Calculated properties

According to TASK, SbCr2AlO6 (space group R3) has a net magnetic moment of 0.60 μB/atom.